Simulation summary

| compound | symmetry | system | theory | remark | result |
|---|---|---|---|---|---|
| rock-salt PbSe | Fm-3m | interstitial Na | DD-RSH-CAM | a lower state may be missing; this method missed its lab check | highest stable defect charge state 1 e; lowest charge state that is stable 0.00 e |
| rhombohedral lanthanum aluminum oxide | R-3c | Pd in an interstitial position | r2SCAN with HSE06 band edges | a lower state may be missing; a further charge may be stable | highest stable defect charge state 2 e; lowest charge state that is stable 0.00 e |
| zinc-blende gallium antimonide | - | Li in an interstitial position | HSE06 | a lower state may be missing; this method missed its lab check | highest stable defect charge state 1 e; lowest charge state that is stable 0.00 e |
| ordered inverse spinel zinc orthostannate | P4<sub>1</sub>22 | Ti incorporated on the Zn sublattice, Wyckoff 4a site, 6-fold coordinated by O, mean neighbour distance 2.13 Å | HSE06 | a further charge may be stable; this method missed its lab check | highest stable defect charge state 2 e |
| Ge<sub>4</sub>Se<sub>3</sub>S | P-1 | N incorporated on the Se sublattice, alloy with ordered site occupancy, 2i crystallographic site with 3 adjacent germanium atoms, 2.56 Å away on average | DD-RSH-CAM | a lower state may be missing; a further charge may be stable; this method missed its lab check | highest stable defect charge state 0.00 e; lowest charge state that is stable -1 e |
| Al8SbAs7 | F-43m | interstitial Zn, an ordered alloy | HSE06 | a further charge may be stable; a lower state may be missing; this method missed its lab check | highest stable defect charge state 2 e; lowest charge state that is stable 0.00 e |
| wurtzite cadmium selenide | - | K incorporated on the Cd sublattice | r2SCAN+rVV10 with HSE06 band edges | a further charge may be stable; this method missed its lab check | highest stable defect charge state 0.00 e; lowest charge state that is stable -1 e |
| Si<sub>2</sub>CN<sub>4</sub> (silicon carbodiimide nitride) | Aea2 | Co incorporated on the C sublattice | HSE06 | this method missed its lab check | highest stable defect charge state 1 e |
| MgZn3Se4 | P-43m | As on Se's site, an ordered alloy | r2SCAN with HSE06 band edges | a charge may not be stable; a further charge may be stable; this method missed its lab check | highest stable defect charge state 2 e |
| 1T-hafnium disulphide | P-3m1 | Ti incorporated on the Hf sublattice | HSE06 | this method missed its lab check | highest stable defect charge state 0.00 e; lowest charge state that is stable -1 e |
| cubic zinc(II) selenide | - | Pd incorporated on the Zn sublattice | HSE06 | - | highest stable defect charge state 1 e; lowest charge state that is stable -1 e |
| ScAl<sub>7</sub>N<sub>8</sub> | Cm | vanadium incorporated on the Sc sublattice, alloy with ordered site occupancies | HSE06 | this method missed its lab check | highest stable defect charge state 2 e; lowest charge state that is stable -1 e |
| zinc-blende CdTe | F-43m | H on Te's site | DD-RSH-CAM | this method missed its lab check | highest stable defect charge state 1 e; lowest charge state that is stable -1 e |
| rhombohedral barium titanium oxide | - | Ni incorporated on the Ba sublattice | HSE06 | this method missed its lab check | highest stable defect charge state 2 e |
| AlSb (aluminum antimonide) | F-43m | Br incorporated on the Sb sublattice | r2SCAN+rVV10 with HSE06 band edges | a further charge may be stable | highest stable defect charge state 2 e; lowest charge state that is stable 0.00 e |
| Al<sub>7</sub>BN<sub>8</sub> | Cm | Au in an interstitial position, alloy with ordered site occupancies | DD-RSH-CAM | a lower state may be missing; a further charge may be stable; this method missed its lab check | highest stable defect charge state 3 e |
| zinc-blende cadmium(II) sulfide | F-43m | Gd incorporated on the Cd sublattice | r2SCAN with HSE06 band edges | a further charge may be stable; this method missed its lab check | highest stable defect charge state 1 e; lowest charge state that is stable 0.00 e |
| stibnite Sb2S3 | Pnma | C on S's site, on the 4c site with 3 Sb neighbours at a mean 2.72 Å | r2SCAN+rVV10 with HSE06 band edges | a further charge may be stable | highest stable defect charge state 6 e; lowest charge state that is stable -2 e |
| InAlP2 | P-4m2 | interstitial Au | HSE06 | a lower state may be missing; this method missed its lab check | highest stable defect charge state 1 e; lowest charge state that is stable -1 e |
| free-standing TiS<sub>3</sub> monolayer with an Au adatom | - | - | HSE06 | - | most positive thermodynamically stable charge 1 e; stable charge state, min. 0.00 e |
| GaAl<sub>3</sub>P<sub>4</sub> | P-43m | Hf incorporated on the Al sublattice, alloy with ordered site occupancies | DD-RSH-CAM | a further charge may be stable; this method missed its lab check | highest stable defect charge state 1 e; lowest charge state that is stable 0.00 e |
| Al<sub>4</sub>Sb<sub>3</sub>As | P-43m | K in an interstitial position, alloy with ordered site occupancies | HSE06 | a lower state may be missing; this method missed its lab check | highest stable defect charge state 1 e; lowest charge state that is stable 0.00 e |
| ZnInGaO<sub>4</sub> (indium gallium zinc oxide) | R3m | Ir incorporated on the In sublattice | HSE06 | a charge may not be stable; the carriers may be the host's own | highest stable defect charge state 3 e |
| MgZn<sub>7</sub>Se<sub>8</sub> | F-43m | Ti in an interstitial position, alloy with ordered site occupancies | DD-RSH-CAM | a lower state may be missing; a charge may not be stable; a further charge may be stable; this method missed its lab check | highest stable defect charge state 3 e |